DFT results

Within r2SCAN+SOC, the (11-20) surface of AuAgCuIn (P3m1) (4.5 Å film) (remark: doubtful: it includes the strain energy of another functional's geometry) is found to have a surface energy per unit area of 0.8 J m⁻². Within PET-OMat-S (machine-learned potential), Co2 Fe1 Hf6 N6 (#69) is found to have a ΔEf of -1.4 eV atom⁻¹. Al3 Pd1 Sc3 Si2 (#189) was studied in OFR2, where its electronic density of states near the Fermi level (within about 0.2 eV) equals 0.407 states/eV per atom. Within HSEsol, Sc4 Se3 Si1 (#139) is found to have a calculated band gap Eg of 0.0 eV. Ge2 La1 Pd4 (#136) was studied in HISS, where its electronic density of states near the Fermi level (within about 0.4 eV) equals 0.401 states/eV per atom. A neutral Sn vacancy (site 1 of 2) in MgSn4Te5 (C2/m) (30-atom cell, from the pure elements) was studied in r2SCAN+rVV10+SOC (remark: doubtful: it includes the strain energy of another functional's geometry), where its formation enthalpy equals 0.6 eV. Within PBEsol, a (101) film of Ba4CaZn (about 8 Å thick (on the ordered crystal's own axes)) is found to have a cell length a of 4.107 Å, a lattice parameter b of 16.92 Å, a mean NN distance of 3.508 Å and a vertical distance between the top and bottom atoms of 8.301 Å. Within HISS, gallium replacing gold (GaAu) (site 2 of 3) in Au5 Cu6 Zn1 (#71) (1 in 15) is found to have an electronic density of states near the Fermi level (within about 0.4 eV) of 0.222 states/eV per atom. Within HSEsol, Cu5 Pt7 (#12) is found to have a calculated band gap Eg of 0.0 eV. Within HLE16, Pb3 S5 Sn2(100) (#12) (10.6 Å film) is found to have a CBM depth below vacuum of 5.1 eV. Within TM, a two-dimensional structure of S4 Sn1 Zr1 (#15) (1 layer) is found to have a CBM depth below vacuum of 5.6 eV. Ag1 Cu2 S1 Se3 Ta1 (#8) was studied in BEEF-vdW, where its ΔEf equals -0.5 eV atom⁻¹. Cd substituting for Ga (site 2 of 2) in Ga3BP4 (P-4m2) (1 in 12) was studied in HSE06 (remark: doubtful), where its total magnetic moment per cell equals 1 Bohr magnetons. Within r2SCAN, neutral cobalt on the zinc site (CoZn) in Co1 Y2 Zn1 (#225) (32-atom cell, from the pure elements) (remark: doubtful: the cells may be in different spin or electronic states, so their differences needn't come from the stated change) is found to have a formation enthalpy of -2.3 eV. Within r2SCAN, cadmium replacing manganese (CdMn) (next to 4 Nb and 4 Ti) in Mn4 Nb1 Ti3 (#47) (12.5% Cd) is found to have an electronic density of states near the Fermi level (within about 0.4 eV) of 0.722 states/eV per atom, an electron spin polarization in an energy window around EF of -45.26 % and a maximum spin magnetic moment on a single atom of 1.425 Bohr magnetons. Cd2 Mg1 S1 Te2(11-20) (#156) (8.8 Å film) was studied in SG4, where its VBM depth below vacuum equals 5.5 eV. Within r2SCAN, Hf1 P2 Y1(11-20) (#166) (7.6 Å film) is found to have a work function of 3.6 eV. Within r2SCAN, a (110) surface slab of Co1 Ga1 Ge1 (about 10 Å thick (on the ordered crystal's own axes), with Fe for the outermost Co) is found to have an electronic density of states near the Fermi level (within about 0.2 eV) of 0.570 states/eV per atom, an electron spin polarization in an energy window around EF of -8.02 % and a maximum spin magnetic moment on a single atom of 2.702 Bohr magnetons. Bi1 Ga1 Zn1(110) (#216) (18.6 Å film) was studied in PBEsol+D3(BJ) (remark: doubtful: it includes the strain energy of another functional's geometry), where its surface energy per unit area equals 0.9 J m⁻². Within SCAN, Au1 Cu1 In1(110) (#107) (9.6 Å film) (remark: doubtful) is found to have a work function of 4.6 eV. Within PBEsol, a (100) surface slab of Mg3 Si2 (about 8 Å thick, with Li for the outermost Mg) is found to have a work function of 3.7 eV. Within AM05, silicon replacing arsenic (SiAs) in ordered Cs1.5Na1.5As (#166) (1 in 8) is found to have a total magnetic moment per cell of 1.1 Bohr magnetons and a maximum spin magnetic moment on a single atom of 0.203 Bohr magnetons. The (010) surface of Sc2Te3 (Immm) (17.3 Å film) was studied in PBEsol, where its CBM depth below vacuum equals 4.7 eV. Within MACE-MPA-0 (machine-learned potential), the neutral cobalt vacancy (VCo) (next to 10 Co and 2 Cu) in Co8 Cu1 (#139) (27-atom cell, Cu-rich) is found to have a formation enthalpy of 1.7 eV. Within HSE06, Ir1 Ru2 Si3(101) (#123) (11.2 Å film) is found to have a calculated band gap Eg of 0.0 eV. Within r2SCAN+D3(BJ), rhombohedral CaC6(10-10) (5.0 Å film) (remark: doubtful) is found to have a work function of 3.4 eV. Within PBEsol, the (100) surface of In2GaTe3 (C2/m) (19.2 Å film) is found to have an electronic density of states near the Fermi level (within about 0.2 eV) of 0.431 states/eV per atom. Within HSE06, arsenopyrite-type RhSb2 is found to have a calculated minimum direct band gap of 0.293 eV. Within LDA, ordered In0.5Al0.5Se(010) (#2) (15.1 Å film) is found to have a VBM depth below vacuum of 5.2 eV. Neutral tantalum on the iron site (TaFe) in Co1 Fe1 Ta4 (#97) (24-atom cell) was studied in r2SCAN, where its electronic density of states near the Fermi level (within about 0.4 eV) equals 0.911 states/eV per atom. Within PBEsol, Ag1 Al1 Cu2(110) (#99) (4.3 Å film) is found to have a calculated band gap Eg of 0.0 eV. Within PBEsol+DMFT, Co1 Pt1 W2(100) (#139) (3.8 Å film) is found to have a calculated band gap Eg of 0.0 eV.